{"compound": "monoclinic HfO2", "space_group": "P21/c", "system": "interstitial H next to interstitial N, net spin 0 μB at charge +2 and 1 μB at charge +1, in a metastable form at charge +2", "method": "DD-r2SCAN", "remark": "a lower electronic state was found; one charge is never the lowest (negative U); one vibration describes it poorly; from an extrapolated curve; such barriers missed their lab check, and real ones can be far lower", "classical barrier for electron capture at charge state +2 (configuration-coordinate diagram) [eV]": 0.04}
{"compound": "4H-carborundum", "system": "Ta in an interstitial position (Ta_i), M_tot = 1 μ_B at q = 0, M_tot = 0 μ_B at q = -1", "method": "HISS", "remark": "such barriers missed their lab check, and real ones can be far lower", "classical barrier for electron capture at charge state 0 (configuration-coordinate diagram) [eV]": 0.00, "Marcus-theory energy barrier to electron capture, initial charge 0 [eV]": 0.00}
{"compound": "β-gallia", "space_group": "C2/m, No. 12", "system": "W atom occupying a Ga lattice site (W_Ga), Ga site type: 6 × O at mean 2.00 Å, spin polarization 0 μB at q = +3 and 1 μB at q = +2", "method": "r2SCAN", "remark": "from an extrapolated curve; such barriers missed their lab check, and real ones can be far lower", "classical barrier for electron capture at charge state +3 (configuration-coordinate diagram) [eV]": 0.14}
{"compound": "beta-trisilicon tetranitride", "space_group": "P63/m, No. 176", "system": "Si-site vacancy (V_Si), M_tot = 1 μ_B at q = -1, M_tot = 0 μ_B at q = -2", "method": "HSE06", "remark": "the carrier changes its orbital on the way; such barriers missed their lab check, and real ones can be far lower", "classical barrier for electron capture at charge state -1 (configuration-coordinate diagram) [eV]": 2.28, "activation barrier for capture of a hole at charge -2, Marcus model [eV]": 0.18}